DFT results

Q: What does r2SCAN+rVV10 give for Am1 Br1 Cl2 in Pm, #6?
A: The m_h* along b is 4.5 m_0, the hole effective mass at 10° from the c* axis is 7.0 m_0 and the effective mass of holes at 10° to the a-axis is 22 m_0.

Task: estimate the r2SCAN+U result for Br2 Cl4 In2 U1 in C2/m, #12.
Answer: hole effective mass at 17° from the c* axis 2.9 m_0, m_h* along b 7.8 m_0 and effective mass of holes at 17° to the a-axis 11 m_0

Task: estimate the r2SCAN+U result for Ce1 Co1 F8 Li2 in Cmmm, #65.
Answer: m_h* along b 46 m_0 and hole effective mass along the a axis 48 m_0

Q: What does r2SCAN+rVV10 give for HgS (mercury sulfide) in Pmn2_1, #31?
A: The hole effective mass along the c axis is 0.52 m_0, the hole effective mass along the a axis is 0.69 m_0 and the m_h* along b is 3.8 m_0.